Task: estimate the DFT (r2SCAN) result for MoPF6 (R-3, No. 148).
Answer: enthalpy of formation -2.16 eV per atom